Computed values

HISS predicts that the (001) surface of Ag2Te3 (space group Immm) (9.9 Å film) (remark: doubtful) has an electron work function of 5.13 eV.
GGA-PBEsol predicts that neutral V<sub>Bi</sub> in a sheet of ordered BiSbS<sub>1.5</sub>Te<sub>1.5</sub> (20-atom supercell) (remark: doubtful) has an electron work function of 5.37 eV.
optB86b-vdW predicts that the (110) face of Sc-Zr-Ni compound ScZrNi<sub>2</sub> (space group Fm-3m) (6.7 Å thin film) has an electron work function of 3.70 eV.
GGA-PBEsol gives a (100) film of CoZnSn (about 10 Å thick (on the ordered crystal's own axes), with Mn for the outermost Co) an electron work function of 4.43 eV.
HSE gives a (100) film of LaAg2Zn2 (about 8 Å thick (on the ordered crystal's own axes), with Hg for the outermost Ag) an electron work function of 3.59 eV.
r²SCAN gives the (100) face of Mo-Rh-Cu compound MoRh<sub>2</sub>Cu (space group I4/mmm) (3.8 Å thin film) an electron work function of 5.00 eV.
r²SCAN+SOC gives the (100) face of lanthanum titanium aluminum germanide LaTiAlGe<sub>2</sub> (space group I-4m2) (10.2 Å thin film) an electron work function of 4.05 eV.
r²SCAN predicts that the (100) surface of CeRuSi3 (space group I4mm) (6.2 Å film) has an electron work function of 4.10 eV.
HSE12s gives the (100) face of Ta-Rh-Ni-Cu compound TaRhNiCu (space group I-4m2) (7.6 Å thin film) an electron work function of 4.53 eV.
HSE03+SOC gives the (110) face of Sc-Ir-Cu compound Sc<sub>3</sub>Ir<sub>2</sub>Cu (space group P4/mmm) (4.4 Å thin film) an electron work function of 3.59 eV.
r²SCAN predicts that a (10-10) slab of V-Ni compound VNi<sub>3</sub> (ca. 8 Å thick, outermost nickel exchanged for copper) has an electron work function of 4.82 eV.
HSE predicts that a (10-10) slab of palladium telluride Pd<sub>2</sub>Te<sub>3</sub> (ca. 11 Å thick, outermost tellurium exchanged for sulfur) has an electron work function of 5.55 eV.
GGA-PBEsol predicts that the (010) face of scandium iron carbide Sc<sub>3</sub>FeC<sub>4</sub> (space group Immm) (8.6 Å thin film) has an electron work function of 3.66 eV.
vdW-DF3-opt2 gives the (101) surface of Zr4NiBi2 (space group I4/mcm) (11.5 Å film) an electron work function of 3.75 eV.
HISS predicts that the (110) surface of Sc4ZrRu5 (space group P4/mmm) (6.8 Å film) has an electron work function of 4.31 eV.
r²SCAN gives the (110) face of Mn-Fe-Pt-Ni compound MnFe<sub>3</sub>PtNi<sub>3</sub> (space group P4mm) (7.3 Å thin film) an electron work function of 4.65 eV.
r²SCAN gives the (10-10) face of scandium silver aluminum germanide Sc<sub>3</sub>AgAl<sub>3</sub>Ge<sub>2</sub> (space group P-62m) (17.5 Å thin film) an electron work function of 3.27 eV.
DFT-LDA predicts that neutral V<sub>Te</sub> (site 1 of 3) in a sheet of ordered MoSe<sub>0.5</sub>Te<sub>1.5</sub> (36-atom supercell) (remark: doubtful) has an electron work function of 4.65 eV.
HSE03 gives a (010) film of Ca3PdCu (about 8 Å thick (on the ordered crystal's own axes), with Ba for the outermost Ca) (remark: doubtful: this k-mesh is coarse for a metal) an electron work function of 2.51 eV.
WC gives the (100) face of Ag-Ga-Al compound Ag<sub>2</sub>GaAl<sub>6</sub> (space group C2/m) (4.2 Å thin film) an electron work function of 4.36 eV.
DFT-LDA gives the (0001) face of Hf-Pd compound HfPd<sub>3</sub> (space group R-3m) (18.3 Å thin film) (remark: doubtful) an electron work function of 5.18 eV.
HISS gives the (010) surface of CoNi2Te2 (space group Ibam) (10.4 Å film) an electron work function of 4.82 eV.
GGA-PBEsol predicts that the (100) face of palladium copper arsenide Pd<sub>6</sub>CuAs (space group I4/mmm) (6.1 Å thin film) has an electron work function of 5.07 eV.
r²SCAN+rVV10 gives the (100) surface of Mg4LaIr2 (space group P42/mnm) (8.4 Å film) an electron work function of 3.72 eV.